Simulation summary

## α-quartz SiO2 [P3221], Bi on Si's site, charge 0, spin 1/2, about C1 symmetry
HSE06 results
total spin population on the Bi atoms: 0.23 electrons
total spin population on the O atoms: 0.76 electrons
total spin population on the Si atoms: 0.01 electrons

## amorphous oxide of In and Ga in the atomic ratio 1:2, O atom (neighbours Ga at 1.84 Å (which has 4 O), Ga at 1.89 Å (4 O), In at 2.35 Å (6 O), In at 2.54 Å (3 O); 3.66 Å from the defect) at an O vacancy holding one H (charge -1; as H on metal; the missing O was bonded to 1 In and 3 Ga; nearest metals Ga at 1.7 Å, Ga at 1.9 Å, Ga at 2.2 Å, In at 2.5 Å and Ga at 3.4 Å)
r2SCAN ΔSCF results
remark: not checked against measurements; a learned potential made the glass; it may ionize in a larger cell; metals trap two of the electrons, and in HSE06 such forms are almost never as stable as charge +1; without the cell's charged background, about 0.2 eV higher per unit of positive charge
XPS chemical shift ΔE$_{b}$ of the O 1s level relative to its mean in the defect-free film: -0.14 eV

## reaction 3 Al(CH3CH(CH2)CH3)3(g) + Ni(CO)4(g) → NiAl3(s) + 9 CH3C(CH2)CH3(g) + 4 CO(g) + 9/2 H2(g)
ωB97M-V with measured sublimation enthalpies and rev-vdW-DF2's formation energy of the solid results
remark: this method missed its lab check
Δ$_{r}$H(298 K): 5.38 eV

## ordered Mg$_{0.125}$Zn$_{0.875}$Se [F-43m], germanium-for-selenium substitution, an ordered alloy, on the 16e site with 4 Zn neighbours at a mean 2.47 Å
r2SCAN with HSE06 band edges results
remark: an unsure finite-size correction; may be too deep; the host's gap may be too narrow
charge-state transition level (4+/2+) referenced to the VBM: 0.31 eV
charge-state transition level (4+/2+) under the CBM: 2.19 eV

## a single Co adatom on Ta(110) with Ag in a quarter of its top layer
transition-state theory on PBEsol with r2SCAN+rVV10's prefactor results
remark: not checked against measurements; functionals disagree on its spin; the added element's arrangement is assumed
hopping rate per path in the easiest direction at 25 °C: 3.3e-08 s⁻¹
hopping rate per path in the easiest direction at 100 °C: 0.00034 s⁻¹
hopping rate per path in the easiest direction at 250 °C: 12 s⁻¹
hopping rate per path in the easiest direction at 400 °C: 4200 s⁻¹

## the aqueous cleavage of the Si-N bond of Si(OH)3-N(CH3)SiH3 (a cluster model of SiCN) by HF with H3O⁺, 3 further explicit waters, etchant at 1 mol/L, its parts already together, associative path
PBE0-D3(BJ)/SMD//B3LYP-D4 results
remark: this method missed its lab check; the change with temperature is unreliable; ωB97M-V's Si-N barriers are far below those from measured etch rates
per-bond log10 TST rate (rate in s⁻¹) for 1 M preassociated etchant at T = 80 °C: 8.4

## wurtzite gallium mononitride [P6$_{3}$mc], silicon-for-gallium substitution neighboring a manganese-for-gallium substitution, charge 0, spin 5/2, about Cs symmetry, nucleus: Ga with 4 N at 1.90 to 2.03 Å, 3.17 Å from the atom with the most spin, mean of 2 alike
r2SCAN on HSE06 geometries results
C$_{Q}$(⁶⁹Ga): 16.4 MHz
spin density integrated over the atom's Voronoi cell: 0.008 electrons

## adsorbed C$_{2}$H$_{5}$ on Al/Cu-terminated θ-CuAl$_{2}$(101), 1.41 nm² cell
rev-vdW-DF2 results
remark: not checked against measurements
adlayer formation energy per adsorbate at 0.7/nm², with gaseous CH$_{4}$ and H$_{2}$ as reference states: 0.95 eV
adlayer formation energy per adsorbate at 2.1/nm², with gaseous CH$_{4}$ and H$_{2}$ as reference states: 0.94 eV
adlayer formation energy per adsorbate at 3.6/nm², with gaseous CH$_{4}$ and H$_{2}$ as reference states: 0.95 eV
adlayer formation energy per adsorbate at 4.3/nm², with gaseous CH$_{4}$ and H$_{2}$ as reference states: 0.96 eV
adlayer formation energy per adsorbate at 5.0/nm², with gaseous CH$_{4}$ and H$_{2}$ as reference states: 1.03 eV
adlayer formation energy per adsorbate at 6.4/nm², with gaseous CH$_{4}$ and H$_{2}$ as reference states: 1.15 eV